Simulation summary

## Rb2PbSnO3 in R3m
DFT-r2SCAN results
net moment: 0.00 μB per atom

## LaBiSe in I4/mmm, tetragonal
r2SCAN+rVV10 results
net moment: 0.00 μB per atom

## SmTl in Pm-3m, cubic
DFT-r2SCAN results
remark: 4f moments left out
net moment: 0.00 μB per atom

## Pb3InTe4 in R-3m, rhombohedral
r2SCAN+rVV10 results
net moment: 0.00 μB per atom

## BiNbS2 in P63/mmc, hexagonal
DFT-r2SCAN results
net moment: 0.00 μB per atom

## LiMg4Sb2As in R-3m
DFT-r2SCAN results
net moment: 0.00 μB per atom

## CuCo3O4 in C2/m, monoclinic
r2SCAN+U results
net moment: 0.25 μB per atom

## Tc4O11F6 in P-1, triclinic
r2SCAN+rVV10 results
net moment: 0.00 μB per atom

## TbHg in Pm-3m, cubic
DFT-r2SCAN results
remark: 4f moments left out
net moment: 0.00 μB per atom

## GaAlHfS5 in P-3m1, trigonal
r2SCAN+rVV10 results
net moment: 0.00 μB per atom

## β-Ta2H in C222
DFT-r2SCAN results
net moment: 0.00 μB per atom

## ditin trioxide (Sn2O3) in P21/c, monoclinic
DFT-r2SCAN results
net moment: 0.00 μB per atom

## stannous iodide (SnI2) in Cmcm, orthorhombic
optB86b-vdW results
net moment: 0.00 μB per atom

## AgTiO2F in Ima2, orthorhombic
optB86b-vdW results
net moment: 0.00 μB per atom

## NaCaInAs2 in Cmc21, orthorhombic
DFT-HSE06 results
net moment: 0.00 μB per atom

## Li2LaSe2I in P-3m1
DFT-r2SCAN results
net moment: 0.00 μB per atom

## YSnSbO6 in P42nm, tetragonal
DFT-HSE06 results
net moment: 0.00 μB per atom

## SrLa3SnSe3 in Pm-3m, cubic
r2SCAN+rVV10 results
net moment: 0.00 μB per atom

## Pb2ThSi2O8 in R-3m, rhombohedral
r2SCAN+rVV10 results
net moment: 0.00 μB per atom

## CsKMg2F6 in P63/mmc, hexagonal
DFT-r2SCAN results
net moment: 0.00 μB per atom

## MgCdPtO4 in Imma, orthorhombic
DFT-r2SCAN results
net moment: 0.00 μB per atom

## TaSeS in R3m, rhombohedral
DFT-r2SCAN results
net moment: 0.24 μB per atom

## NiZrTe5 in Cmcm
r2SCAN+rVV10 results
net moment: 0.00 μB per atom

## perite (PbBiO2Cl)
r2SCAN+rVV10 results
net moment: 0.00 μB per atom

## CaLuNiH5 in I4mm, tetragonal
DFT-r2SCAN results
net moment: 0.00 μB per atom

## SrSn2Se4 in Ama2, orthorhombic
r2SCAN+rVV10 results
net moment: 0.00 μB per atom

## LuTeI in Cmcm, orthorhombic
r2SCAN+rVV10 results
net moment: 0.00 μB per atom

## LuNiIrB2 in I-4m2, tetragonal
DFT-r2SCAN results
net moment: 0.00 μB per atom

## BaGa2Se2S2 in Cccm, orthorhombic
DFT-r2SCAN results
net moment: 0.00 μB per atom

## CaBeZnAs2 in P3m1, trigonal
DFT-r2SCAN results
net moment: 0.00 μB per atom

## Lu2RhIr in Amm2, orthorhombic
DFT-r2SCAN results
net moment: 0.00 μB per atom

## CuGeI3 in P6322, hexagonal
r2SCAN+rVV10 results
net moment: 0.00 μB per atom